Li₄PoTe (P4/mmm)
functional: HSE06 hybrid DFT
volume: 23.7 Å³/atom

ordered Mg₀.₄Cd₀.₂Zn₀.₄O (R3m)
functional: HSEsol+SOC
volume: 12.4 Å³/atom